Task: estimate the DFT (r2SCAN) result for GeSr2Zn2 (space group C2/m).
Answer: interband ε2 (3 eV) 9.2 and interband ε2 (5 eV) 4.3

Q: What does r2SCAN+U give for Ni2PdNpO8 (space group Cmmm)?
A: The nearest neighbours (Pd–O) is 1.95 Å, the nearest neighbours (Ni–O) is 1.96 Å and the nearest neighbours (Np–O) is 2.01 Å.

Q: What does DFT (r2SCAN) give for La2MgPd3Si4 (space group P-4m2)?
A: The quadrupole coupling size (Mg) is 3.18 MHz and the highest NQR line (Mg) is 0.953 MHz.

Task: estimate the DFT (r2SCAN) result for Ge9Y2 (space group Pmmn).
Answer: states at the Fermi level per eV per atom of its element (Y 4d) 0.36, states at the Fermi level per eV per atom of its element (Ge 4s) 0.050 and states at the Fermi level per eV per atom of its element (Ge 4p) 0.21

Task: estimate the hybrid DFT (HSE06) result for C13H17NO2Se (space group P-1).
Answer: computed band gap 2.97 eV

Task: estimate the DFT (r2SCAN) result for Ag6Ca12In (space group Im-3).
Answer: shear modulus 10.5 GPa, Young's modulus 28.1 GPa, Poisson ratio 0.34, density 3.54 g/cm³, hydrostatic bulk modulus 28.6 GPa and universal anisotropy index 0.00

Q: What does DFT (r2SCAN) give for Y12Ni6Te (space group Im-3)?
A: The interband ε2 (3 eV) is 12 and the interband ε2 (5 eV) is 5.4.

Task: estimate the DFT (r2SCAN) result for TaNiPt (space group Ama2).
Answer: reflectance (450 nm) 55 %, reflectance (550 nm) 52 %, reflectance (633 nm) 50 % and reflectance (650 nm) 49 %